Simulation summary

glassy Hf2Si2O5N2, one He atom, site of lowest insertion energy in one supercell, nearest atom of the unperturbed glass 2.55 Å from its center, tightest contact He–O 2.59 Å / PBE0-D3(BJ) on r2SCAN+rVV10 geometries (remark: not checked against measurements; a learned potential made the glass; a structure isn't fully relaxed) / solution energy (from the free gas, negative if bound) 0.08 eV